crystal; space group; system; theory; result
FeGe2; -; (100) film, about 9 Å thick; PBEsol+DMFT; "largest lasting moment of a d shell in the paramagnet 0.892 μB; largest instantaneous moment of a d shell 1.900 μB; mass enhancement of the quasiparticles 2.053"
AlFe; Pm-3m, cubic; -; PBEsol+DMFT; "largest lasting moment of a d shell in the paramagnet 0.562 μB; largest instantaneous moment of a d shell 1.726 μB"
AlNiFeTi; F-43m, cubic; neutral Ti vacancy, periodic cell with 32 atoms; PBEsol+DMFT; "largest lasting moment of a d shell in the paramagnet 0.984 μB; largest instantaneous moment of a d shell 1.953 μB"
Lu2Ru2O7; Fd-3m; -; PBEsol+DMFT; "largest lasting moment of a d shell in the paramagnet 1.688 μB; largest instantaneous moment of a d shell 2.085 μB"
NbRh; P4/mmm; W substituting for Nb, 12.5% W; PBEsol+DMFT; "largest lasting moment of a d shell in the paramagnet 0.120 μB; largest instantaneous moment of a d shell 1.727 μB"
Co4NbZr; F-43m, cubic; neutral Co vacancy, periodic cell with 24 atoms; PBEsol+DMFT; "largest lasting moment of a d shell in the paramagnet 0.341 μB; largest instantaneous moment of a d shell 1.784 μB"
Ti2Ag; I4/mmm; (101) surface, 5.6 Å film; PBEsol+DMFT; "largest lasting moment of a d shell in the paramagnet 0.793 μB; largest instantaneous moment of a d shell 1.851 μB; mass enhancement of the quasiparticles 1.540"
Mn2Zr2CGe2; I4/mmm; (100) surface, 3.8 Å film; PBEsol+DMFT; "largest lasting moment of a d shell in the paramagnet 3.853 μB; largest instantaneous moment of a d shell 3.956 μB"
Ni3Co4; P63/m, hexagonal; -; PBEsol+DMFT; "largest lasting moment of a d shell in the paramagnet 0.879 μB; largest instantaneous moment of a d shell 1.641 μB; mass enhancement of the quasiparticles 2.241"
Sn2Mn; I4/mcm, tetragonal; Ru atom occupying a Mn lattice site, 12.5% Ru doping; PBEsol+DMFT; "largest lasting moment of a d shell in the paramagnet 2.729 μB; largest instantaneous moment of a d shell 3.073 μB"
Rh6MnTa; P4/mmm, tetragonal; -; PBEsol+DMFT; "largest lasting moment of a d shell in the paramagnet 3.653 μB; largest instantaneous moment of a d shell 3.818 μB"
Ga6Fe6Y; Immm, orthorhombic; -; PBEsol+DMFT; "largest lasting moment of a d shell in the paramagnet 1.446 μB; largest instantaneous moment of a d shell 2.155 μB"
MnFe2Al; I4/mmm; -; PBEsol+DMFT; "largest lasting moment of a d shell in the paramagnet 2.319 μB; largest instantaneous moment of a d shell 2.782 μB"
A15 AuV3; -; -; PBEsol+DMFT; "largest lasting moment of a d shell in the paramagnet 0.546 μB; largest instantaneous moment of a d shell 1.993 μB"
Nb3ON2; P4/mmm, tetragonal; -; PBEsol+DMFT; "largest lasting moment of a d shell in the paramagnet 0.088 μB; largest instantaneous moment of a d shell 1.608 μB; mass enhancement of the quasiparticles 1.097"
Ni3Pd2PtFe4; P4mm, tetragonal; Co atom occupying a Fe lattice site (site 4 of 4), 25% Co doping; PBEsol+DMFT; "largest lasting moment of a d shell in the paramagnet 2.572 μB; largest instantaneous moment of a d shell 2.796 μB"
PtSn2VSe8; P2/m, monoclinic; Bi atom occupying a Se lattice site (next to 1 Pt and 2 Sn), 1 out of 16; PBEsol+DMFT; "largest lasting moment of a d shell in the paramagnet 2.066 μB; largest instantaneous moment of a d shell 2.470 μB"
Fe2Si; P4/mmm, tetragonal; -; PBEsol+DMFT; "largest lasting moment of a d shell in the paramagnet 2.237 μB; largest instantaneous moment of a d shell 2.558 μB"
Sr2GeO4; P21/c; Nb substituting for Ge, 1 in 4; PBEsol+DMFT; "largest lasting moment of a d shell in the paramagnet 0.871 μB; largest instantaneous moment of a d shell 1.518 μB"
SnNbS2Se2; P-3m1, trigonal; vanadium atom occupying a Sn lattice site, 1 out of 4; PBEsol+DMFT; "largest lasting moment of a d shell in the paramagnet 1.992 μB; largest instantaneous moment of a d shell 2.373 μB"
CuAgAsO4; I-4, tetragonal; neutral Ag-on-Cu antisite defect, periodic cell with 28 atoms; PBEsol+DMFT; "largest lasting moment of a d shell in the paramagnet 0.893 μB; largest instantaneous moment of a d shell 0.963 μB"
V3Ca2O8; C2/m, monoclinic; -; PBEsol+DMFT; "largest lasting moment of a d shell in the paramagnet 0.995 μB; largest instantaneous moment of a d shell 1.564 μB"
Cu2CaSrCl8; I422, tetragonal; -; PBEsol+DMFT; "largest lasting moment of a d shell in the paramagnet 0.808 μB; largest instantaneous moment of a d shell 0.906 μB"
Sc2FeCo3; R-3m; -; PBEsol+DMFT; "largest lasting moment of a d shell in the paramagnet 1.439 μB; largest instantaneous moment of a d shell 2.179 μB"